DFT results

Crystal	Case	Functional	Remark	Result
adsorbed CHOH on Ir(111) bearing 1.9 preadsorbed 1,1,1,5,5,5-hexafluoroacetylacetonate (hfac) groups per nm²	1.61 nm² cell, hfac: hexafluoroacetylacetonate	rev-vdW-DF2	this method missed its lab check on clean surfaces	formation energy (against CH4(g), H2O(g) and H2(g)) 0.87 eV
CH3CHOH on acac-precovered Rh(111) (1.9 acac/nm²)	1.57 nm² cell, acac: acetylacetonate	RPBE//rev-vdW-DF2	the same calculation in rev-vdW-DF2 missed its lab check on clean surfaces	formation energy (against CH4(g), H2O(g) and H2(g)) 2.88 eV
SiH3SiH2 adsorbed on Mo(321) precovered with 5.4 I per nm²	1.11 nm² cell	rev-vdW-DF2	this method missed its lab check on clean surfaces; an adsorbate has partly split; an adsorbed state may be short-lived	formation energy (against SiH4(g) and H2(g)) -1.73 eV; change in adsorption energy from the clean surface (positive if weaker) 1.63 eV